First-principles data

Crystal, Space group, Case, Method, Result
ErZn₁₂, I4/mmm, "(1 1 0) slab, a half-occupied layer of Zn termination above 2 Zn and 2 Zn and, on the other side, a half-occupied layer of Zn termination above 2 Zn and ErZn₂", r2SCAN meta-GGA, average surface energy of the two slab faces 1.28 J m⁻²; mean direction-averaged surface stress (tensile positive) 1.5 N/m
SrNiRuO6, C2, "(021) surface, ending in 2 O over Ru and, on the other side, ending in O over O and Ni", r2SCAN+U, average surface energy of the two slab faces 0.74 J m⁻²; mean direction-averaged surface stress (tensile positive) 0.2 N/m
BaZn₁₃, Fm3̄c, "(1 1 1) slab, Ba termination above 3 Zn and, on the other side, 3 Zn termination above 3 Zn and Zn", r2SCAN meta-GGA, average surface energy of the two slab faces 1.12 J m⁻²; mean direction-averaged surface stress (tensile positive) 0.7 N/m
RhSn, P2₁3, "(1 1 1) slab, a half-occupied layer of Sn termination above Rh and, on the other side, a half-occupied layer of Sn termination above 3 Rh", r2SCAN meta-GGA, average surface energy of the two slab faces 1.35 J m⁻²; mean direction-averaged surface stress (tensile positive) 1.3 N/m
LiSr₂Si₃, Fddd, "(0 0 1) slab, LiSi₃ termination above 2 Sr and, on the other side, 2 Sr termination above LiSi₃", r2SCAN meta-GGA, average surface energy of the two slab faces 1.00 J m⁻²; mean direction-averaged surface stress (tensile positive) -0.1 N/m
Al₄CON₂, I4̄2m, "(1 0 1) slab, a half-occupied layer of O termination above Al", r2SCAN meta-GGA, average surface energy of the two slab faces 2.70 J m⁻²; energy separation of unfilled surface states below the conduction-band bottom 0.81 eV; mean direction-averaged surface stress (tensile positive) -2.2 N/m
Y₁₀In₃Sn₃, P6̄2m, "(0001) slab, Y₃Sn₃ termination above 2 Y and, on the other side, 2 Y termination above Y₃In₃", r2SCAN meta-GGA, average surface energy of the two slab faces 1.03 J m⁻²; mean direction-averaged surface stress (tensile positive) 0.1 N/m
Y₂MnO₄(AsO₄), I4̄m2, "(1 1 0) slab, 2 O termination above YAs and, on the other side, 2 O termination above YMn", r2SCAN+U, average surface energy of the two slab faces 0.94 J m⁻²; energy of occupied surface states above the valence band maximum 0.37 eV; mean direction-averaged surface stress (tensile positive) 1.7 N/m
Gd₂Ni₂In, Cmmm, "(0 0 1) slab, 2 Gd termination above Ni₂In and, on the other side, Ni₂In termination above 2 Gd", r2SCAN meta-GGA, average surface energy of the two slab faces 1.42 J m⁻²; mean direction-averaged surface stress (tensile positive) 1.1 N/m
CeHf₇O₁₆, P1, "(0 1 1) slab, a half-occupied layer of O termination above O and 2 O and, on the other side, a half-occupied layer of O termination above O, O and O", r2SCAN meta-GGA, average surface energy of the two slab faces 1.30 J m⁻²; mean direction-averaged surface stress (tensile positive) 3.7 N/m
LiDySn, P6₃mc, "(0001) slab, a half-occupied layer of Dy termination above 3 Li and, on the other side, a half-occupied layer of Dy termination above Li", r2SCAN meta-GGA, average surface energy of the two slab faces 1.26 J m⁻²; mean direction-averaged surface stress (tensile positive) 0.1 N/m
orthorhombic CsPbCl₃, Pnma, "(0 1 0) slab, Cl termination above Pb and, on the other side, CsCl termination above Cl", r2SCAN+rVV10, average surface energy of the two slab faces 0.23 J m⁻²; mean direction-averaged surface stress (tensile positive) -0.1 N/m
Co₄GaAl₃, Pmmm, "(0 1 1) slab, CoAl termination above CoAl and CoGa and, on the other side, CoAl termination above CoGa", r2SCAN meta-GGA, average surface energy of the two slab faces 2.68 J m⁻²; mean direction-averaged surface stress (tensile positive) 2.9 N/m
CrN, P-6m2, "(10-11) surface, ending in N over Cr and, on the other side, ending in Cr over N", r2SCAN meta-GGA, average surface energy of the two slab faces 1.74 J m⁻²; mean direction-averaged surface stress (tensile positive) 4.1 N/m
Ti3Ta3Si4, Amm2, "(113) surface, ending in Ti over 2 Si and, on the other side, ending in Ta over Ti", r2SCAN meta-GGA, average surface energy of the two slab faces 2.38 J m⁻²; mean direction-averaged surface stress (tensile positive) 2.1 N/m
Pb4ZrTi3O12, I4mm, "(110) surface, ending in half a plane of O over Pb and, on the other side, ending in half a plane of O over Pb2ZrTiO2", r2SCAN meta-GGA, average surface energy of the two slab faces 1.00 J m⁻²; mean direction-averaged surface stress (tensile positive) -0.5 N/m